| compound | space group | case | method | remark | result |
|---|---|---|---|---|---|
| hydroxylated monoclinic HfO2(001), with 7.6 bridging OH per nm² | - | reaction O-H* + (O)2GaMe* → (O)3Ga* + CH4 (later ligand exchange; following O-H* + GaMe3 → O-GaMe2* + CH4 and then O-H* + O-GaMe2* → (O)2GaMe* + CH4; the grafted Ga is bonded to three O of the surface), 1.06 nm² cell | RPBE//r²SCAN+rVV10 | not checked against measurements | reaction energy, separated-product limit, at the best site found 0.23 eV |
| reaction Rh(acac) + HF → RhH(acac)F in the gas phase | - | acac: acetylacetonate | CCSD(T)//ωB97X-D3(BJ) | the same calculation in ωB97M-V missed its lab check on activation energies; a ground state's spin is unsure; its basis overbinds saddles with such heavy atoms, so the barrier is probably too low | Δ‡H at 298 K (singlet PES, referenced to separated reactants) -20.0 kJ/mol |
| theta-aluminum oxide | - | interstitial Co (Co_i) diffusion, path: the lowest for long-range travel along one line, charge 0 | r2SCAN meta-GGA | not checked against measurements | barrier height for migration 0.10 eV |
| In0.5Ga0.5As(110) (clean surface) | - | Cl atom (bonded to As of the surface) of reacted Cl2 (split into Cl (on In) and Cl (on As)), 0.69 nm⁻² coverage | r²SCAN+rVV10 | the alloy is an ordered stand-in; other products may be lower | bond length between adsorbate Cl and surface As 2.22 Å; vertical position with respect to the top non-H surface atom prior to adsorption 1.0 Å |
| Bi_i in amorphous Ti42Si8N50 | - | optimized from starting points in the largest free-volume pockets, avg. over sites | r2SCAN meta-GGA | a learned potential made the glass | Bi Bader charge in the transition state for the lowest-barrier migration hop -0.27 e; Bader volume of Bi at the saddle point of the lowest-barrier hop 30.3 Å³; local magnetic moment of Bi at the transition state of the lowest-barrier jump 0 Bohr magnetons; shortest interatomic distance to Bi at the saddle point of the minimum-barrier jump 2.48 Å |
| CH3CH2O adsorbate on Ru(0001) with an existing adlayer of 1.9 C5H4Me per nm² | - | supercell area of 1.59 nm² | r²SCAN+rVV10//rev-vdW-DF2 | the same calculation in rev-vdW-DF2 missed its lab check on clean surfaces; the clean surface's cell may differ in width | ΔE_ads relative to the clean surface (positive = weaker adsorption) 0.13 eV |
| single Y atom on free-standing monolayer 1H-MoSe2 with a V_MoSe6 vacancy complex (one Mo and its six Se neighbours missing) | - | adsorbed state, 74-atom supercell of the sheet | HSE06+rVV10 on r²SCAN+rVV10 geometries | - | HOMO level, with the atom-side vacuum level as zero -5.67 eV; lowest unoccupied level relative to vacuum on the atom side -5.14 eV |
| Si2CN4 (silicon carbodiimide nitride) | Aea2 | Rh incorporated on the C sublattice, Δμ_Rh = 0 eV, Δμ_C = 0 eV, relative to the elemental phases | r²SCAN with HSE06 band edges | the host itself is unstable; the chemical potentials are unsure; not converged with the cell's size; not checked against measurements | energy of formation for net charge +1 with the electron chemical potential at the VBM 3.66 eV; energy of formation for net charge 0 with the electron chemical potential at the VBM 5.52 eV; energy of formation for net charge -1 with the electron chemical potential at the VBM 8.33 eV; energy of formation for net charge -2 with the electron chemical potential at the VBM 12.23 eV; ΔHf (EF = E_VBM + Eg/2) 5.44 eV |